Computed values

With HSE06 + spin-orbit coupling, we obtain for the junction between MgSSe (Se content 6.25%) and HgMgS (Hg content 25%) grown on GaAs(001) a CBO (Hg0.25Mg0.75S − MgS0.9375Se0.0625) of -0.992 eV, a VBO (MgS0.9375Se0.0625 − Hg0.25Mg0.75S) of -0.476 eV, a calculated bandgap of MgS0.9375Se0.0625 of 4.348 eV and a calculated bandgap of Hg0.25Mg0.75S of 2.880 eV.

Calculations on In0.8125Al0.1875As/In0.6875Al0.3125As on InP(001) with HSE06 + spin-orbit coupling yield a CBO (In0.6875Al0.3125As − In0.8125Al0.1875As) of 0.172 eV, a VBO (In0.8125Al0.1875As − In0.6875Al0.3125As) of 0.080 eV, a calculated bandgap of In0.8125Al0.1875As of 0.751 eV and a calculated bandgap of In0.6875Al0.3125As of 1.003 eV.